- gaseous TeH(NEt2)⁺, doublet, cation of: (diethylamido)hydridotellurium: ωB97X-D3(BJ) (remark: the ion is at best metastable) Hirshfeld partial charge on tellurium 0.51 e, net Hirshfeld charge on the single-atom hydrogen ligand of the central tellurium 0.05 e, NEt2 ligand charge (Hirshfeld) 0.44 e, Te Hirshfeld spin population 0.42, Hirshfeld spin population on the terminal H atom bonded to the central Te 0.01, Hirshfeld ρ_spin(NEt2) 0.57
- gaseous Te(NH2)(OtBu)⁻, doublet, anion of: amido(tert-butoxo)tellurium: ωB97X-D3(BJ) Hirshfeld partial charge on tellurium -0.12 e, q_Hirshfeld(NH2 ligand) -0.30 e, total Hirshfeld charge of the OC(CH₃)₃ fragment -0.57 e, Te Hirshfeld spin population 0.66, Hirshfeld spin population on the NH2 ligand 0.19, Hirshfeld ρ_spin(OtBu) 0.15